Simulation summary

compound; symmetry; theory; result
Au1 Co1 Hf4 P2; Pm, No. 6; r²SCAN; "Bader volume averaged over Hf sites 14.1 Å³; Bader volume averaged over Co sites 17.5 Å³; Bader volume averaged over Au sites 24.1 Å³; Bader volume averaged over P sites 19.8 Å³"
Hf3 Nb1 V8; R3m, No. 160; r²SCAN; "Bader volume averaged over Hf sites 16.4 Å³; Bader volume averaged over Nb sites 18.7 Å³; Bader volume averaged over V sites 15.8 Å³"
Mg1 Ru1 Sc2; P4/mmm, No. 123; r²SCAN; "Bader volume averaged over Sc sites 12.9 Å³; Bader volume averaged over Mg sites 23.5 Å³; Bader volume averaged over Ru sites 31.6 Å³"
Ca1 Ge3 Se4; Pm, No. 6; r²SCAN; "Bader volume averaged over Ca sites 13.9 Å³; Bader volume averaged over Ge sites 20.2 Å³; Bader volume averaged over Se sites 30.9 Å³"
Na1 Pa3 Rb3 Se8; R-3m, No. 166; r2SCAN+rVV10; "Bader volume averaged over Rb sites 29.7 Å³; Bader volume averaged over Na sites 9.6 Å³; Bader volume averaged over Pa sites 21.8 Å³; Bader volume averaged over Se sites 40.1 Å³"
Mn1 O7 P2 Rb1; P2₁/c, No. 14; r2SCAN+U; "Bader volume averaged over Rb sites 25.5 Å³; Bader volume averaged over Mn sites 7.9 Å³; Bader volume averaged over P sites 2.9 Å³; Bader volume averaged over O sites 15.6 Å³"
CrPtZn2; Fm-3m; r²SCAN; "Bader volume averaged over Cr sites 11.5 Å³; Bader volume averaged over Pt sites 21.3 Å³; Bader volume averaged over Zn sites 11.9 Å³"
Se4 Ta3; P6₃/m, No. 176; r²SCAN; "Bader volume averaged over Ta sites 14.5 Å³; Bader volume averaged over Se sites 25.4 Å³"
Au1 Mg1 Pd1 Sc1; F-43m, No. 216; r²SCAN; "Bader volume averaged over Sc sites 10.6 Å³; Bader volume averaged over Mg sites 5.8 Å³; Bader volume averaged over Pd sites 25.2 Å³; Bader volume averaged over Au sites 28.8 Å³"
Ba2 F2 Po1; I4/mmm, No. 139; r2SCAN+rVV10; "Bader volume averaged over Ba sites 26.1 Å³; Bader volume averaged over Po sites 53.3 Å³; Bader volume averaged over F sites 15.4 Å³"
Na1 Nb2 P1 S10; C2/c, No. 15; r2SCAN+rVV10; "Bader volume averaged over Na sites 10.1 Å³; Bader volume averaged over Nb sites 12.2 Å³; Bader volume averaged over P sites 9.8 Å³; Bader volume averaged over S sites 26.7 Å³"
C₁₃H₁₂N₄O₂; P2₁/m, No. 11; r2SCAN+rVV10; "Bader volume averaged over C sites 9.4 Å³; Bader volume averaged over H sites 6.3 Å³; Bader volume averaged over O sites 16.3 Å³; Bader volume averaged over N sites 14.4 Å³"